{"formula": "U2SiSb", "sg": "C2/m", "xc": "r2SCAN", "remark": "the magnetic order is undecided", "maximum atomic magnetic moment μ_max [μB]": 2.50, "Js [T]": 0.00, "magnitude of the spin polarization at the Fermi level [%]": 0.0, "energy of the lowest non-ferromagnetic order relative to the ferromagnetic state [meV per magnetic atom]": -29.1}